DFT results

## Sc<sub>2</sub>N in P-3m1, No. 164
PBEsol results
N(E) within ~0.2 eV of E<sub>F</sub>: 0.954 states/eV per atom
mean Fermi velocity ⟨v<sub>F</sub>⟩: 2.454 10⁵ m/s
modulus of rigidity (Hill average): 31.04 GPa
E<sub>VRH</sub>: 84.49 GPa
C11: 236.2 GPa
C12: 64.89 GPa

## LaPdPb in P6<sub>3</sub>mc, No. 186
PBEsol results
N(E) within ~0.2 eV of E<sub>F</sub>: 0.596 states/eV per atom

## TaPd2 in Immm, +3.6% biaxial strain in the (001) plane
LDA results
remark: doubtful: the average over energy may be far from the value at the Fermi level itself, and can even change the other way
N(E) within ~0.2 eV of E<sub>F</sub>: 0.613 states/eV per atom

## ordered WGe<sub>0.5</sub>Si<sub>1.5</sub> in Cm, No. 8
HSE06 results
N(E) within ~0.2 eV of E<sub>F</sub>: 0.057 states/eV per atom

## Ta<sub>3</sub>In in P4/mmm, No. 123
GAM results
N(E) within ~0.2 eV of E<sub>F</sub>: 0.616 states/eV per atom
mean Fermi velocity ⟨v<sub>F</sub>⟩: 3.888 10⁵ m/s

## TiTaCSi in Pmm2, No. 25, on the lattice of TiVCSi
r2SCAN+SOC results
N(E) within ~0.2 eV of E<sub>F</sub>: 0.545 states/eV per atom

## fcc silver, -1% uniaxial strain along [110]
TPSS results
N(E) within ~0.2 eV of E<sub>F</sub>: 0.267 states/eV per atom
mean Fermi velocity ⟨v<sub>F</sub>⟩: 14.13 10⁵ m/s
Drude plasma energy ħω_p averaged over directions: 9.127 eV
directionally averaged resistivity–mean free path product: 8.498 10⁻¹⁶ Ω m²
measured: unstrained Ag (Fm-3m): plasma energy 8.81 eV

## ZrIrZnIn in F-43m, No. 216, +2% uniaxial strain along [110], other dimensions held
r²SCAN results
N(E) within ~0.2 eV of E<sub>F</sub>: 0.201 states/eV per atom
mean Fermi velocity ⟨v<sub>F</sub>⟩: 2.740 10⁵ m/s
E<sub>strain</sub>: 4.881 meV atom⁻¹
applied uniaxial stress (σ > 0 for tension): 4.338 GPa